Simulation summary

| Compound | Symmetry | System | Theory | Si vacancy migration barrier along the lowest-energy path (machine-learning potential) [eV] |
|---|---|---|---|---|
| orthorhombic TiTa3Si2 | Cmmm | ion: Si, by: vacancy, directions: 1 | a learned potential (on structures that it relaxed and DFT didn't) | 1.39 |